{"compound": "ZrVSe4", "space_group": "P2/m", "method": "TM", "remark": "doubtful: it includes the strain energy of another functional's geometry", "formation energy [eV per atom]": -1.01}
{"compound": "PdY2Ge", "space_group": "P2_1/m, #11", "method": "PBEsol", "formation energy [eV per atom]": -0.93}
{"compound": "ordered LuAl0.25Ga0.75C", "space_group": "Cm, #8", "method": "r²SCAN+SOC", "remark": "doubtful: it includes the strain energy of another functional's geometry", "formation energy [eV per atom]": -0.55}
{"compound": "AlCuIrZr", "space_group": "F-43m, #216", "method": "r2SCAN", "formation energy [eV per atom]": -0.72}
{"compound": "RhYSb", "space_group": "F-43m, #216", "method": "PBEsol", "formation energy [eV per atom]": -0.95}
{"compound": "Zn2AuLaSi", "space_group": "Imm2, #44", "method": "r2SCAN", "formation energy [eV per atom]": -0.60}
{"compound": "RuMoHf2", "space_group": "P4/mmm, #123", "method": "PET-OMat-S (machine-learned potential)", "formation energy [eV per atom]": -0.39}
{"compound": "TaAl", "space_group": "I41/amd", "experimental value": "TaAl (phase not stated): formation enthalpy -0.416 eV/atom (298 K)", "method": "SCAN+rVV10", "remark": "doubtful: it includes the strain energy of another functional's geometry", "formation energy [eV per atom]": -0.20}
{"compound": "Ga2In2Ti2Ca", "space_group": "Imm2, #44", "method": "r2SCAN", "formation energy [eV per atom]": -0.38}
{"compound": "HgZn2S3", "space_group": "P1, #1", "method": "PET-MAD-S 1.6+D3(BJ) (machine-learned potential)", "formation energy [eV per atom]": -0.65}
{"compound": "weberite-type TaY3O7", "space_group": "C222_1, #20", "method": "r2SCAN", "formation energy [eV per atom]": -3.77}
{"compound": "ordered In0.2Al0.8P0.2As0.8", "space_group": "Cm, #8", "method": "rMS-RPBEl", "remark": "doubtful: it includes the strain energy of another functional's geometry", "formation energy [eV per atom]": -0.48}
{"compound": "Nb4Ta5Zr", "space_group": "P4/mmm, #123", "method": "r²SCAN+SOC", "remark": "doubtful: it includes the strain energy of another functional's geometry", "formation energy [eV per atom]": 0.04}
{"compound": "TiV2Mn", "space_group": "Immm", "method": "SevenNet-0 (machine-learned potential)", "remark": "doubtful: it relaxed to a cell whose proportions differ from the given one's by over 8%", "formation energy [eV per atom]": -0.10}
{"compound": "CuNi2Fe3", "space_group": "C2, #5", "method": "r2SCAN", "formation energy [eV per atom]": 0.02}
{"compound": "Nb4Cu8Al3Ga", "space_group": "I4/mmm", "method": "PET-OMAD-S (machine-learned potential)", "formation energy [eV per atom]": -0.10}
{"compound": "KNaTc2Cl12", "space_group": "R-3m", "method": "LDA", "remark": "doubtful: it includes the strain energy of another functional's geometry", "formation energy [eV per atom]": -1.16}
{"compound": "AlWO4", "space_group": "C2/m, #12", "method": "LDA", "remark": "doubtful: it includes the strain energy of another functional's geometry", "formation energy [eV per atom]": -2.88}
{"compound": "FeNb6As2", "space_group": "P-62m, #189", "method": "SevenNet-0 (machine-learned potential)", "formation energy [eV per atom]": -0.37}
{"compound": "ReCrRh6As8", "space_group": "Cm, #8", "method": "HSE06", "remark": "doubtful: it includes the strain energy of another functional's geometry", "formation energy [eV per atom]": -0.55}
{"compound": "ZrCaGe2O7", "space_group": "C2, #5", "method": "PBEsol", "formation energy [eV per atom]": -2.51}
{"compound": "AlAu2Zr3", "space_group": "Fd-3m, #227", "method": "LDA", "remark": "doubtful: it includes the strain energy of another functional's geometry", "formation energy [eV per atom]": -0.52}
{"compound": "europium dihydride", "space_group": "Pnma, #62", "method": "r2SCAN", "remark": "doubtful: it includes the strain energy of another functional's geometry", "formation energy [eV per atom]": -0.69}
{"compound": "BaCaCdAsBi", "space_group": "Cmc21", "method": "PET-OMAD-S (machine-learned potential)", "formation energy [eV per atom]": -0.87}
{"compound": "Ti4Ag3Co", "space_group": "C222, #21", "method": "r2SCAN", "formation energy [eV per atom]": 0.17}
{"compound": "Be7MgC4", "space_group": "P-43m, #215", "method": "PET-MAD-S 1.6 (machine-learned potential)", "formation energy [eV per atom]": -0.10}
{"compound": "PtRhMo", "space_group": "I4mm, #107", "method": "r²SCAN+SOC", "formation energy [eV per atom]": -0.26}
{"compound": "SnCu2MgSe4", "space_group": "Pmn2_1, #31", "method": "r2SCAN", "formation energy [eV per atom]": -0.61}
{"compound": "SnHf6C", "space_group": "R-3, #148", "method": "MS0", "remark": "doubtful: it includes the strain energy of another functional's geometry", "formation energy [eV per atom]": -0.35}
{"compound": "NiCoSi", "space_group": "Pnma, #62", "method": "r²SCAN+rVV10", "formation energy [eV per atom]": -0.41}
{"compound": "Zn6Te5Se", "space_group": "I222, #23", "method": "SevenNet-l3i5 (machine-learned potential)", "formation energy [eV per atom]": -0.36}
{"compound": "In2NiDy", "space_group": "Cmcm, #63", "method": "MACE-MPA-0 (machine-learned potential)", "formation energy [eV per atom]": -0.44}